Within r²SCAN, ScTi3N4 (Pm-3m) (spin-orbit: if heavy) is found to have a phonon-limited resistivity at 300 K along the best direction in r2SCAN, with any correction for spin-orbit coupling of 18.79 μΩ cm, a ratio of the highest to the lowest resistivity by direction in r2SCAN, with any correction for spin-orbit coupling of 1.00, a phonon-limited resistivity at 77 K by Ziman's formula of 1.53 μΩ cm, a rise of the phonon-limited resistivity with temperature at 300 K in r2SCAN, with any correction for spin-orbit coupling of 0.433 % per K, a Drude lifetime of the electrons at 300 K in r2SCAN, with any correction for spin-orbit coupling of 5.6 fs and a plasma energy in r2SCAN, with any correction for spin-orbit coupling of 6.79 eV.